Simulation summary

r²SCAN predicts that Y5Cu3 (space group P4/mmm) has an electrons per atom (filled shells, Y 4d) of 2.2, a band centre from the Fermi level (filled shells, Y 4d) of -1.60 eV, an electrons per atom (filled shells, Cu 3d) of 9.7 and a band centre from the Fermi level (filled shells, Cu 3d) of -3.21 eV. r²SCAN gives Hf2CuN (space group Cmcm) an electrons per atom (filled shells, Hf 5d) of 2.8, a band centre from the Fermi level (filled shells, Hf 5d) of -2.92 eV, an electrons per atom (filled shells, Cu 3d) of 9.6, a band centre from the Fermi level (filled shells, Cu 3d) of -3.39 eV, an electrons per atom (filled shells, N 2p) of 4.0 and a band centre from the Fermi level (filled shells, N 2p) of -5.64 eV. r²SCAN gives tetragonal VWCr₂ (space group P4/mmm, tetragonal) an electrons per atom (filled shells, V 3d) of 3.8, a band centre from the Fermi level (filled shells, V 3d) of -1.60 eV, an electrons per atom (filled shells, W 5d) of 5.0, a band centre from the Fermi level (filled shells, W 5d) of -2.64 eV, an electrons per atom (filled shells, Cr 3d) of 5.2 and a band centre from the Fermi level (filled shells, Cr 3d) of -1.76 eV. r2SCAN+rVV10 gives triclinic C₁₈H₁₃N₃O₃ (space group P1̄, triclinic) an electrons per atom (filled shells, N 2p) of 2.8 and a band centre from the valence band top (filled shells, N 2p) of -5.53 eV. r²SCAN predicts that orthorhombic Ra₂AgF₈ (space group Immm, orthorhombic) has an electrons per atom (filled shells, Ag 4d) of 8.9, a band centre from the valence band top (filled shells, Ag 4d) of -3.03 eV, an electrons per atom (filled shells, F 2p) of 5.6 and a band centre from the valence band top (filled shells, F 2p) of -1.98 eV. r²SCAN predicts that B2 ZrCu has an electrons per atom (filled shells, Zr 4d) of 3.2, a band centre from the Fermi level (filled shells, Zr 4d) of -1.99 eV, an electrons per atom (filled shells, Cu 3d) of 9.6 and a band centre from the Fermi level (filled shells, Cu 3d) of -3.34 eV. r²SCAN predicts that hexagonal GdPdCd (space group P6̄2m, hexagonal) has an electrons per atom (filled shells, Gd 5d) of 2.2, a band centre from the Fermi level (filled shells, Gd 5d) of -2.19 eV, an electrons per atom (filled shells, Gd 4f) of 7.0, a band centre from the Fermi level (filled shells, Gd 4f) of -5.70 eV, an electrons per atom (filled shells, Pd 4d) of 9.4 and a band centre from the Fermi level (filled shells, Pd 4d) of -3.25 eV. r²SCAN predicts that tetragonal Ca₂MgGa₇ (space group P4̄m2, tetragonal) has an electrons per atom (filled shells, Ga 4s) of 1.1, a band centre from the Fermi level (filled shells, Ga 4s) of -6.88 eV, an electrons per atom (filled shells, Ga 4p) of 2.5 and a band centre from the Fermi level (filled shells, Ga 4p) of -3.39 eV. r²SCAN gives orthorhombic Y₁₂Co₅Sb (space group Immm, orthorhombic) an electrons per atom (filled shells, Y 4d) of 2.1, a band centre from the Fermi level (filled shells, Y 4d) of -1.55 eV, an electrons per atom (filled shells, Co 3d) of 7.9, a band centre from the Fermi level (filled shells, Co 3d) of -1.89 eV, an electrons per atom (filled shells, Sb 5s) of 1.6 and a band centre from the Fermi level (filled shells, Sb 5s) of -9.85 eV. r2SCAN+U gives low-temperature orthorhombic La₂NiO₄ an electrons per atom (filled shells, O 2p) of 4.9 and a band centre from the valence band top (filled shells, O 2p) of -2.82 eV. r2SCAN+rVV10 gives rhombohedral CdIn₄Sb₄S (space group R3m, rhombohedral) an electrons per atom (filled shells, Cd 4d) of 10, a band centre from the Fermi level (filled shells, Cd 4d) of -9.01 eV, an electrons per atom (filled shells, In 5s) of 1.1, a band centre from the Fermi level (filled shells, In 5s) of -6.19 eV, an electrons per atom (filled shells, In 5p) of 1.8 and an electrons per atom (filled shells, Sb 5s) of 1.5. r²SCAN gives rhombohedral PaPu₂Zn₆ (space group R3̄m, rhombohedral) an electrons per atom (filled shells, Pu 5f) of 5.5, a band centre from the Fermi level (filled shells, Pu 5f) of -1.20 eV, an electrons per atom (filled shells, Zn 3d) of 9.9 and a band centre from the Fermi level (filled shells, Zn 3d) of -7.50 eV. r2SCAN+rVV10 predicts that monoclinic Ba₆BiSe₂I₃ (space group C2/m, monoclinic) has an electrons per atom (filled shells, Ba 5p) of 6.0, a band centre from the Fermi level (filled shells, Ba 5p) of -14.96 eV, an electrons per atom (filled shells, Bi 6s) of 1.8, a band centre from the Fermi level (filled shells, Bi 6s) of -10.57 eV, an electrons per atom (filled shells, Bi 6p) of 5.0 and a band centre from the Fermi level (filled shells, Bi 6p) of -2.06 eV. r²SCAN predicts that cubic PbTiO₃ has an electrons per atom (filled shells, O 2p) of 4.9 and a band centre from the valence band top (filled shells, O 2p) of -2.68 eV. r2SCAN+rVV10 predicts that C15H16AlN3O (space group P-1) has an electrons per atom (filled shells, C 2p) of 2.9, a band centre from the valence band top (filled shells, C 2p) of -4.61 eV, an electrons per atom (filled shells, O 2p) of 4.7 and a band centre from the valence band top (filled shells, O 2p) of -5.00 eV. r²SCAN predicts that cubic La₂Ti₃O₉ (space group I23, cubic) has an electrons per atom (filled shells, La 5d) of 1.0, a band centre from the valence band top (filled shells, La 5d) of -2.64 eV, an electrons per atom (filled shells, La 4f) of 0.2, a band centre from the valence band top (filled shells, La 4f) of -1.63 eV, an electrons per atom (filled shells, Ti 3d) of 1.9 and a band centre from the valence band top (filled shells, Ti 3d) of -2.96 eV. r2SCAN+U gives reppiaite (Mn₅V₂O₈(OH)₄) an electrons per atom (filled shells, H 1s) of 0.3 and a band centre from the valence band top (filled shells, H 1s) of -7.54 eV. r2SCAN+U predicts that triclinic Sr₄Ca₄Mn₅Fe₃O₂₄ (space group P1, triclinic) has an electrons per atom (filled shells, Mn 3d) of 4.8, a band centre from the Fermi level (filled shells, Mn 3d) of -4.28 eV, an electrons per atom (filled shells, Fe 3d) of 5.6, a band centre from the Fermi level (filled shells, Fe 3d) of -5.92 eV, an electrons per atom (filled shells, O 2p) of 5.1 and a band centre from the Fermi level (filled shells, O 2p) of -2.61 eV. r²SCAN gives Na4Ru(NO2)6·H2O (space group C2/c) an electrons per atom (filled shells, Ru 4d) of 6.8, a band centre from the valence band top (filled shells, Ru 4d) of -1.16 eV, an electrons per atom (filled shells, N 2p) of 2.5, a band centre from the valence band top (filled shells, N 2p) of -7.16 eV, an electrons per atom (filled shells, H 1s) of 0.4 and a band centre from the valence band top (filled shells, H 1s) of -7.64 eV. r²SCAN predicts that tetragonal Th₂Tl (space group I4/mcm, tetragonal) has an electrons per atom (filled shells, Th 6d) of 2.9, a band centre from the Fermi level (filled shells, Th 6d) of -1.19 eV, an electrons per atom (filled shells, Th 5f) of 0.3, a band centre from the Fermi level (filled shells, Th 5f) of -0.81 eV, an electrons per atom (filled shells, Tl 6s) of 1.2 and a band centre from the Fermi level (filled shells, Tl 6s) of -6.79 eV. r²SCAN predicts that orthorhombic Pd₄InGe (space group Pnma, orthorhombic) has an electrons per atom (filled shells, Pd 4d) of 9.3, a band centre from the Fermi level (filled shells, Pd 4d) of -2.91 eV, an electrons per atom (filled shells, In 5s) of 1.1, a band centre from the Fermi level (filled shells, In 5s) of -6.12 eV, an electrons per atom (filled shells, In 5p) of 2.0 and a band centre from the Fermi level (filled shells, In 5p) of -3.24 eV. r²SCAN predicts that trigonal LiTlPbF₆ (space group P312, trigonal) has an electrons per atom (filled shells, Tl 6s) of 0.6, a band centre from the valence band top (filled shells, Tl 6s) of -5.60 eV, an electrons per atom (filled shells, Tl 6p) of 0.6, a band centre from the valence band top (filled shells, Tl 6p) of -3.52 eV, an electrons per atom (filled shells, Pb 6s) of 1.9 and a band centre from the valence band top (filled shells, Pb 6s) of -4.30 eV. r2SCAN+U predicts that trigonal KLiNpBr₆ (space group P3̄1c, trigonal) has an electrons per atom (filled shells, K 3p) of 6.0, a band centre from the valence band top (filled shells, K 3p) of -11.90 eV, an electrons per atom (filled shells, Np 6d) of 2.2, an electrons per atom (filled shells, Np 5f) of 3.8, a band centre from the valence band top (filled shells, Np 5f) of -0.89 eV and an electrons per atom (filled shells, Br 4p) of 5.4. r2SCAN+rVV10 gives Pb2Ti3O8 (space group C2/m) an electrons per atom (filled shells, Pb 6s) of 1.8, a band centre from the valence band top (filled shells, Pb 6s) of -5.76 eV, an electrons per atom (filled shells, Pb 6p) of 0.9, a band centre from the valence band top (filled shells, Pb 6p) of -3.86 eV, an electrons per atom (filled shells, Ti 3d) of 1.9 and a band centre from the valence band top (filled shells, Ti 3d) of -4.07 eV.